First-principles data

| Formula | Space group | System | Theory | Remark | Computed Eg [eV] |
|---|---|---|---|---|---|
| Pb4SSe2Te | R3m | - | r2SCANh | - | 1.34 |
| Zn2Y2Cu2As3P | Cm | under biaxial strain of +2% in the (001) plane | r2SCANh+SOC | - | 0.46 |
| CsCu3S2 | C2/m | same cell size and shape as TlCu3S2 | r2SCAN0 | - | 2.73 |
| Ba2AlNbO6 | Fm-3m | +2.4% axial strain in the [111] direction | DSH | - | 5.48 |
| TaTi3C2N2 | I4/mmm | - | DFT-HSE06 | - | 0.00 |
| BaSrSn2N4 | I-4 | - | rSCAN | - | 1.69 |
| SnSeTe | P63mc | - | rVV10 | doubtful: it relaxed to a cell whose proportions differ from the given one's by over 8% | 0.00 |
| MgAu2SnTe4 | I-4 | - | DFT (LDA) | - | 0.00 |